Formula & Case & Method & Remark & Result \\
\hline
Si diffusion along the coincidence interface of Cu(111) with bcc Ta(110) & 14:10 coincidence cell, rotation angle 10.2°, Ta strained by 3.1% and -2.7% & PBEsol & the same calculation in r2SCAN missed its lab check; an idealized interface & ΔE$_{seg}$ (reference: most stable solute site in bulk Cu, negative = segregation favored) -0.32 eV \\
N-decorated Σ9 (114)[1$\bar{1}$0] symmetric tilt grain boundary in fcc Cu & 0.92 at/nm² of solute & RPBE & the same calculation in r2SCAN missed its lab check; a lower structure may exist & min. E$_{seg}$, E(most stable segregation site) − E(most stable site in bulk Cu) -0.42 eV \\
Nb diffusion along the coincidence interface of Cu(111) with β-Si3N4(0001) & matched at 9:1 surface cells, rotated by 0°, Si3N4 strained by -0.3% and -0.3% & RPBE & the same calculation in r2SCAN missed its lab check; an idealized interface & ΔE$_{seg}$ (reference: most stable solute site in bulk Cu, negative = segregation favored) -0.57 eV \\
Ga hopping along the Cu/TiN coincidence interface (Cu(111) ∥ TiN(111), N-terminated) & 4:3 surface unit cells, twist angle 30°, in-plane strain in TiN of -2.4% and -2.4% & r2SCAN & this method missed its lab check; an idealized interface & ΔE$_{seg}$ (reference: most stable solute site in bulk Cu, negative = segregation favored) 0.02 eV \\
In diffusion along the coincidence interface of Cu(111) with Si-terminated 3C-SiC(111) & 13:9 surface unit cells, twist angle 13.9°, in-plane strain in SiC of -1.4% and -1.4% & RPBE & the same calculation in r2SCAN missed its lab check; an idealized interface & ΔE$_{seg}$ (reference: most stable solute site in bulk Cu, negative = segregation favored) -0.14 eV \\
Mn diffusion along the coincidence interface of Cu(111) with N-terminated wurtzite AlN(000-1) & 13:9 surface unit cells, twist angle 13.9°, in-plane strain in AlN of -2.2% and -2.2% & RPBE & the same calculation in r2SCAN missed its lab check; an idealized interface; may depend on the cell's width; the cell's two interfaces act on each other across the thin layer & ΔE$_{seg}$ (reference: most stable solute site in bulk Cu, negative = segregation favored) -0.77 eV \\